Calculated properties

[PBE0-D3(BJ) on r2SCAN+rVV10 geometries] amorphous SiO2 structure of typical density obtained via bond-switching moves, one NH3 molecule, at the bottleneck of one simulation cell, within a ring of 7 Si and 7 O, centered 1.94 Å from the nearest atom of the unperturbed glass, shortest contact H···O 1.79 Å (remark: not checked against measurements; the glass is a bond-switching model): permeation barrier (highest point on the lowest-barrier path through the glass, relative to the free gas) = 0.28 eV, Ea for diffusion (highest transition state on the easiest route through the glass vs. the most stable site) = 1.08 eV
[r2SCAN on r2SCAN+rVV10 geometries] Si4O5N2 in the amorphous state, one Ar atom, at one supercell's bottleneck, ringed by 6 Si, 1 N and 5 O atoms and centred 1.97 Å from the nearest atom of the empty host, with a closest Ar–O contact of 2.54 Å (remark: not checked against measurements; a learned potential made the glass): permeation barrier (highest point on the lowest-barrier path through the glass, relative to the free gas) = 2.42 eV, Ea for diffusion (highest transition state on the easiest route through the glass vs. the most stable site) = 2.47 eV
[r2SCAN+rVV10] carbon-doped oxide (SiCOH) with one CH3 for every three Si (amorphous Si30C10O55H30 model), one H2 molecule, one cell, at the bottleneck, ring composition Si13O13, d(center–nearest atom, pristine glass) = 1.55 Å, contact d_min = 2.10 Å (H···H) (remark: not checked against measurements; the glass is a bond-switching model): permeation barrier (highest point on the lowest-barrier path through the glass, relative to the free gas) = 0.23 eV, Ea for diffusion (highest transition state on the easiest route through the glass vs. the most stable site) = 0.34 eV, ΔZPE (permeation barrier) = 0.08 eV
[PBE0-D3(BJ) on r2SCAN+rVV10 geometries] organosilicate glass (SiCOH) with two methyl groups to three Si (modelled as Si27C18O45H54), one H2 molecule, at one cell's bottleneck, centred 2.01 Å from the nearest atom of the undisturbed glass, closest contact H to H 2.38 Å (remark: not checked against measurements; the glass is a bond-switching model; the top is approximate, as no saddle converged): permeation barrier (highest point on the lowest-barrier path through the glass, relative to the free gas) = -0.02 eV, Ea for diffusion (highest transition state on the easiest route through the glass vs. the most stable site) = 0.09 eV